compound  space group  case  theory  remark  result
Li2VNbO6  R-3  -  MACE-MPA-0+D3(BJ) (machine-learned potential)  -  elastic tensor component C44 95.24 GPa; Poisson's ratio ν_H in the Hill approximation 0.247; isotropic aggregate V_P 7.970 km/s; transverse sound velocity v_t of the polycrystalline aggregate 4.619 km/s; elastic Debye temperature θ_D 705.7 K
RbBiO2  C2/c  -  PBEsol0  -  calculated energy band gap 3.82 eV
1T-HfS2  P-3m1  -3% (0001) biaxial strain  LDA  -  average electron effective mass 0.36 m_0
HfZr2NbO8  P-4m2  +3% biaxial strain in the (110) plane  GGA-PBE  doubtful  near-Fermi-level density of states (DOS, window half-width ≈ 0.4 eV) 0.251 states/eV per atom